DFT results

Q: What does r2SCAN ΔSCF on r2SCAN+rVV10 geometries give for a W atom (in C5O5W; bonded to 5 C, and to 2 Si and Co of the surface) of reacted W(CO)6 (split into C5O5W (on Co and Si) and CO (on Co)) on bare CoSi2(111), ending in a Si-Co-Si trilayer (coverage 0.91 per nm²) (remark: its lab check passed, but had no case like this; its calibration, in a metal, may not carry over; other products may be lower; less sure for a transition metal in a compound)?
A: The Fermi-referenced W 4f7/2 XPS binding energy calibrated to a single measured peak is 31.38 eV.

Q: What does PBEsol ΔSCF on r2SCAN+rVV10 geometries give for a W atom (bonded to 5 Cl, and to Al of the surface) of intact adsorbed WCl5 on bare RuAl(110) (coverage 1.00 per nm²) (remark: its lab check passed, but had no case like this; its calibration, in a metal, may not carry over; at best metastable, as a reacted form is lower; about the mean of a spin-split line; less sure for a transition metal in a compound)?
A: The Fermi-referenced W 4f7/2 XPS binding energy calibrated to a single measured peak is 32.17 eV.

Task: estimate the RPBE ΔSCF on r2SCAN+rVV10 geometries result for a surface W atom (bonded to H and 10 W, and to C of the adsorbate; level with the adsorbate-free surface's top heavy atom; one of 2 alike) beside reacted ZnEt2 (split into C2H5Zn (on W) and C2H5 (on W)) on clean (110) surface of tungsten (coverage = 0.88/nm2) (remark: its lab check passed, but had no case like this; other products may be lower).
Answer: Fermi-referenced W 4f7/2 XPS binding energy calibrated to a single measured peak 31.24 eV and EB(W 4f7/2) − EB(substrate W 4f7/2) -0.16 eV

Task: estimate the PBEsol ΔSCF on r2SCAN geometries result for the mean line of the regular W atoms inside the electrode in a stack of orthorhombic Hf0.5Zr0.5O2 between W(001) electrodes with 6.0 more O per nm² (remark: one small model of the interface; the stack has a lower, rebuilt form).
Answer: XPS binding energy of W 4f7/2 with respect to the Fermi level, calibrated to a single experimental line 31.05 eV

Task: estimate the r2SCAN ΔSCF result for a W atom (bonded to 2 O at 2.25 to 2.33 Å and 6 W at 2.59 to 3.26 Å; in the electrode's outer plane) in a stack of amorphous Al2O3 sandwiched between W(110) electrodes with 6.2 additional O atoms/nm² (remark: atoms' shifts narrowly missed their lab check; one small model of the interface; the stack has a lower, rebuilt form).
Answer: XPS binding energy of W 4f7/2 with respect to the Fermi level, calibrated to a single experimental line 31.26 eV and W 4f binding energy shift relative to the average peak position in the electrode interior 0.15 eV

Q: What does r2SCAN ΔSCF give for a W atom (bonded to 1 O at 1.91 Å and 10 W at 2.70 to 3.30 Å; in the electrode's outer plane) in a stack of amorphous SiO2 sandwiched between W(110) electrodes with 1.8 additional O atoms/nm² (remark: atoms' shifts narrowly missed their lab check; one small model of the interface; the stack has a lower, rebuilt form)?
A: The XPS binding energy of W 4f7/2 with respect to the Fermi level, calibrated to a single experimental line is 31.56 eV and the W 4f binding energy shift relative to the average peak position in the electrode interior is 0.45 eV.

Q: What does PBEsol ΔSCF on r2SCAN geometries give for a W atom (bonded to 1 N at 1.97 Å, 1 O at 2.09 Å and 8 W at 2.75 to 3.29 Å; bonded to the added N; in the electrode's outer plane) at interstitial N (1.7 Å into the monoclinic HfO2(010) from the electrode's outer plane) in a stack of W(110)–monoclinic HfO2(010)–W(110) junction with O added at an areal density of 5.6 nm⁻² (remark: atoms' shifts narrowly missed their lab check; one small model of the interface; atoms move off their sites)?
A: The XPS binding energy of W 4f7/2 with respect to the Fermi level, calibrated to a single experimental line is 31.38 eV, the W 4f core-level shift relative to the mean binding energy inside the defect-free electrode is 0.24 eV, the W 4f ΔBE (initial-state part, ref. mean BE inside the electrode without the defect) is 0.31 eV and the W 4f final-state shift vs. the mean peak position in the electrode interior in the absence of the defect is -0.07 eV.

Q: What does r2SCAN ΔSCF on r2SCAN+rVV10 geometries give for a W atom (bonded to 4 N) of gaseous bis(tert-butylimido)bis(dimethylamido)tungsten (W(NtBu)2(NMe2)2) (isolated gas-phase molecule) (remark: its lab check passed, but lacked some of these elements; its calibration, in a metal, may not carry over; less sure for a transition metal in a compound)?
A: The W 4f7/2 binding energy (referenced to the vacuum level, calibrated to one measured line) is 38.14 eV.

Task: estimate the RPBE ΔSCF on r2SCAN+rVV10 geometries result for a W atom (bonded to 6 F, and to Mo of the surface) of intact adsorbed WF6 on clean (110) surface of molybdenum (coverage = 0.89/nm2) (remark: its lab check passed, but had no case like this; partly dissociated, with a bond stretched by over 18%; its calibration, in a metal, may not carry over; at best metastable, as a reacted form is lower; less sure for a transition metal in a compound).
Answer: Fermi-referenced W 4f7/2 XPS binding energy calibrated to a single measured peak 33.42 eV

Q: What does r2SCAN ΔSCF on r2SCAN+rVV10 geometries give for a W atom (in Cl5W; bonded to 5 Cl, and to 3 Ir of the surface) of reacted WCl6 (split into Cl5W (on Ir) and Cl (on Ir)) on clean (111) surface of iridium (coverage = 0.98/nm2) (remark: its lab check passed, but had no case like this; its calibration, in a metal, may not carry over; other products may be lower; less sure for a transition metal in a compound)?
A: The Fermi-referenced W 4f7/2 XPS binding energy calibrated to a single measured peak is 32.45 eV.

Task: estimate the RPBE ΔSCF on r2SCAN+rVV10 geometries result for a W atom (in Cl4W; bonded to 4 Cl, and to Ni and Al of the surface) of reacted WCl6 (split into Cl4W (on Al and Ni) and 2 × Cl (on Al and Ni)) on clean (110)-oriented NiAl surface (coverage = 1.08/nm2) (remark: its lab check passed, but had no case like this; its calibration, in a metal, may not carry over; other products may be lower; less sure for a transition metal in a compound).
Answer: Fermi-referenced W 4f7/2 XPS binding energy calibrated to a single measured peak 31.91 eV

Q: What does RPBE ΔSCF on r2SCAN+rVV10 geometries give for a W atom (in C5O5W; bonded to 5 C, and to 3 Ru of the surface) of reacted W(CO)6 (split into C5O5W (on Ru) and CO (on Ru)) on Ru(0001)-(2×2) with 0.25 ML of O in hcp sites (coverage = 0.99/nm2) (remark: its lab check passed, but had no case like this; its calibration, in a metal, may not carry over; other products may be lower; less sure for a transition metal in a compound)?
A: The Fermi-referenced W 4f7/2 XPS binding energy calibrated to a single measured peak is 31.08 eV.